Computed values

crystal  symmetry  system  observed  theory  result
scheelite-type MoCaO4  -  -  C33 126 GPa (single crystal, 293 K), C44 36.9 GPa (tetragonal 4/m, single crystal), Poisson's ratio 0.291 (293 K, Hill average from single-crystal elastic constants), longitudinal speed of sound 5.634 km/s (293 K, Hill average from single-crystal elastic constants), transverse speed of sound 3.066 km/s (tetragonal, single crystal, 298 K, Hill average of single-crystal constants, adiabatic, ultrasonic pulse), Debye temperature 432.8 K (298 K, from elastic constants, Hill average from single-crystal elastic constants, ultrasonic pulse)  DFT (r2SCAN)  C33 133.5 GPa; C44 37.70 GPa; ν_H 0.291; longitudinal wave velocity of the polycrystalline aggregate 5.738 km/s; transverse sound velocity v_t of the polycrystalline aggregate 3.113 km/s; Debye temperature from elastic wave velocities 439.7 K
ThSi2-type BaGe2  -  -  -  DFT (r2SCAN)  C33 99.70 GPa; C44 17.29 GPa; ν_H 0.282; longitudinal wave velocity of the polycrystalline aggregate 3.666 km/s; transverse sound velocity v_t of the polycrystalline aggregate 2.020 km/s; Debye temperature from elastic wave velocities 220.3 K
Ga2Al4FeSc2  #139  -  -  HSEsol  C33 200.4 GPa; C44 40.32 GPa; ν_H 0.260; longitudinal wave velocity of the polycrystalline aggregate 6.386 km/s; transverse sound velocity v_t of the polycrystalline aggregate 3.638 km/s; Debye temperature from elastic wave velocities 470.3 K
Pd8Os  #139  -  -  DFT (r2SCAN)  C33 254.2 GPa; C44 92.44 GPa; ν_H 0.348; longitudinal wave velocity of the polycrystalline aggregate 4.704 km/s; transverse sound velocity v_t of the polycrystalline aggregate 2.272 km/s; Debye temperature from elastic wave velocities 309.3 K
Sc2CuGa3  P3m1  -  -  DFT (r2SCAN)  C33 150.3 GPa; C44 80.22 GPa; ν_H 0.204; longitudinal wave velocity of the polycrystalline aggregate 5.655 km/s; transverse sound velocity v_t of the polycrystalline aggregate 3.449 km/s; Debye temperature from elastic wave velocities 439.4 K
Ga3Ir2Fe  #123  keeping the FeCo2Ga3 lattice  -  hybrid DFT (HSE06)  C33 570.2 GPa; C44 165.5 GPa; ν_H 0.307; longitudinal wave velocity of the polycrystalline aggregate 6.190 km/s; transverse sound velocity v_t of the polycrystalline aggregate 3.265 km/s; Debye temperature from elastic wave velocities 477.0 K
Ti4CoRh  P4/mmm  -  -  DFT (r2SCAN)  C33 241.7 GPa; C44 87.46 GPa; ν_H 0.291; longitudinal wave velocity of the polycrystalline aggregate 6.423 km/s; transverse sound velocity v_t of the polycrystalline aggregate 3.487 km/s; Debye temperature from elastic wave velocities 473.1 K
Bi2Sc4PSe  #123  -  -  HISS  C33 179.3 GPa; C44 40.27 GPa; ν_H 0.236; longitudinal wave velocity of the polycrystalline aggregate 4.870 km/s; transverse sound velocity v_t of the polycrystalline aggregate 2.864 km/s; Debye temperature from elastic wave velocities 331.2 K
Al5NbTi2  #139  -  -  DFT (r2SCAN)  C33 215.0 GPa; C44 115.3 GPa; ν_H 0.228; longitudinal wave velocity of the polycrystalline aggregate 7.544 km/s; transverse sound velocity v_t of the polycrystalline aggregate 4.478 km/s; Debye temperature from elastic wave velocities 587.9 K
AgCr6Se8  #148  -  -  DFT (r2SCAN)  C33 178.2 GPa; C44 26.13 GPa; ν_H 0.362; longitudinal wave velocity of the polycrystalline aggregate 3.643 km/s; transverse sound velocity v_t of the polycrystalline aggregate 1.695 km/s; Debye temperature from elastic wave velocities 215.5 K
AlTi4C2O  #187  keeping the Ti4GaC2O lattice  -  DFT-PBEsol  C33 371.3 GPa; C44 136.1 GPa; ν_H 0.202; longitudinal wave velocity of the polycrystalline aggregate 9.054 km/s; transverse sound velocity v_t of the polycrystalline aggregate 5.535 km/s; Debye temperature from elastic wave velocities 805.9 K
Bi4BaO6Br2  #139  -  -  r²SCAN+D3(BJ)  C33 36.48 GPa; C44 22.76 GPa; ν_H 0.240
Ba5AuZn4  P4/mmm  -  -  DFT (r2SCAN)  C33 39.19 GPa; C44 15.96 GPa; ν_H 0.267; longitudinal wave velocity of the polycrystalline aggregate 2.763 km/s; transverse sound velocity v_t of the polycrystalline aggregate 1.557 km/s; Debye temperature from elastic wave velocities 160.1 K
CdGeCl6  #148  keeping the CdSnCl6 lattice  -  hybrid DFT (HSE06)  C33 44.15 GPa; C44 7.63 GPa; ν_H 0.261; longitudinal wave velocity of the polycrystalline aggregate 2.942 km/s; transverse sound velocity v_t of the polycrystalline aggregate 1.674 km/s; Debye temperature from elastic wave velocities 187.9 K
Ga4AlBAs6  P3m1  on the lattice of Ga4AlBP6  -  DFT (r2SCAN)  C33 243.9 GPa; C44 45.56 GPa; ν_H 0.317; longitudinal wave velocity of the polycrystalline aggregate 5.989 km/s; transverse sound velocity v_t of the polycrystalline aggregate 3.100 km/s; Debye temperature from elastic wave velocities 388.0 K
Cd4STe3  #156  -  -  DFT-PBEsol  C33 74.28 GPa; C44 11.62 GPa; ν_H 0.359; longitudinal wave velocity of the polycrystalline aggregate 3.334 km/s; transverse sound velocity v_t of the polycrystalline aggregate 1.562 km/s; Debye temperature from elastic wave velocities 165.1 K
Zn2SbTi3O8  #166  keeping the Zn2SbNi3O8 lattice  -  DFT-PBEsol  C33 383.5 GPa; C44 35.09 GPa; ν_H 0.417; longitudinal wave velocity of the polycrystalline aggregate 6.995 km/s; transverse sound velocity v_t of the polycrystalline aggregate 2.637 km/s; Debye temperature from elastic wave velocities 406.0 K
GaCu8  #139  -  -  DFT (r2SCAN)  C33 189.1 GPa; C44 82.70 GPa; ν_H 0.357; longitudinal wave velocity of the polycrystalline aggregate 4.959 km/s; transverse sound velocity v_t of the polycrystalline aggregate 2.341 km/s; Debye temperature from elastic wave velocities 345.0 K
Ni3ScB2  #191  -  -  vdW-DF2  C33 293.1 GPa; C44 104.2 GPa; ν_H 0.302; longitudinal wave velocity of the polycrystalline aggregate 7.000 km/s; transverse sound velocity v_t of the polycrystalline aggregate 3.725 km/s; Debye temperature from elastic wave velocities 554.2 K
SnSi5  #155  keeping the GeSi5 lattice  -  DFT (r2SCAN)  C33 243.6 GPa; C44 43.85 GPa; ν_H 0.276; longitudinal wave velocity of the polycrystalline aggregate 7.394 km/s; transverse sound velocity v_t of the polycrystalline aggregate 4.112 km/s; Debye temperature from elastic wave velocities 498.3 K
WFe5Si4  #123  -  -  DFT (r2SCAN)  C33 505.7 GPa; C44 155.9 GPa; ν_H 0.268; longitudinal wave velocity of the polycrystalline aggregate 7.467 km/s; transverse sound velocity v_t of the polycrystalline aggregate 4.203 km/s; Debye temperature from elastic wave velocities 632.5 K
Al5Co2Ta  #139  -  -  DFT (r2SCAN)  C33 268.5 GPa; C44 124.3 GPa; ν_H 0.208; longitudinal wave velocity of the polycrystalline aggregate 6.900 km/s; transverse sound velocity v_t of the polycrystalline aggregate 4.191 km/s; Debye temperature from elastic wave velocities 579.2 K
Ga2Ir2La  #139  -  -  hybrid DFT (HSE06)  C33 186.6 GPa; C44 59.08 GPa; ν_H 0.277; longitudinal wave velocity of the polycrystalline aggregate 4.274 km/s; transverse sound velocity v_t of the polycrystalline aggregate 2.373 km/s; Debye temperature from elastic wave velocities 295.9 K
CuZr2Hf  #123  -  -  DFT-PBEsol  C33 153.0 GPa; C44 66.40 GPa; ν_H 0.316; longitudinal wave velocity of the polycrystalline aggregate 4.449 km/s; transverse sound velocity v_t of the polycrystalline aggregate 2.308 km/s; Debye temperature from elastic wave velocities 286.6 K
Pt2HfS3Se3  #156  -  -  rVV10  C33 39.22 GPa; C44 19.66 GPa; ν_H 0.233
Ga2Hf6C  #123  -  -  DFT (r2SCAN)  C33 197.7 GPa; C44 75.45 GPa; ν_H 0.274; longitudinal wave velocity of the polycrystalline aggregate 4.362 km/s; transverse sound velocity v_t of the polycrystalline aggregate 2.433 km/s; Debye temperature from elastic wave velocities 305.0 K
CoTeBr  P3m1  -  -  vdW-DF2  C33 23.82 GPa; C44 3.98 GPa; ν_H 0.298
AlAsS4  #82  -  -  DFT-PBEsol  C33 35.76 GPa; C44 23.02 GPa; ν_H 0.233; longitudinal wave velocity of the polycrystalline aggregate 3.709 km/s; transverse sound velocity v_t of the polycrystalline aggregate 2.190 km/s; Debye temperature from elastic wave velocities 252.8 K
CSi4  I41/amd  -  -  DFT-PBEsol  C33 213.1 GPa; C44 89.84 GPa; ν_H 0.264; Vickers hardness (empirical model) 10.11 GPa; longitudinal wave velocity of the polycrystalline aggregate 8.886 km/s; transverse sound velocity v_t of the polycrystalline aggregate 5.031 km/s
Al4CN2O  #121  -  -  DFT (r2SCAN)  C33 297.9 GPa; C44 164.0 GPa; ν_H 0.254; longitudinal wave velocity of the polycrystalline aggregate 10.35 km/s; transverse sound velocity v_t of the polycrystalline aggregate 5.946 km/s; Debye temperature from elastic wave velocities 890.1 K
LaRbS2  #166  -  -  hybrid DFT (HSE06)  C33 62.55 GPa; C44 20.50 GPa; ν_H 0.254; longitudinal wave velocity of the polycrystalline aggregate 4.266 km/s; transverse sound velocity v_t of the polycrystalline aggregate 2.451 km/s; Debye temperature from elastic wave velocities 258.7 K
Hf3Se2Te4  #164  -  -  r²SCAN+D3(BJ)  C33 35.74 GPa; C44 11.78 GPa; ν_H 0.204